DFT results

## ZrSnO4 [P-421m], 2/2 superlattice
HSE06 hybrid DFT results
calculated bandgap energy: 4.49 eV

## Sc3LiIn3Si2 [P-62m], on the lattice of Sc3CuIn3Si2
AM05 results
N(E) within ~0.2 eV of E_F: 0.469 states/eV per atom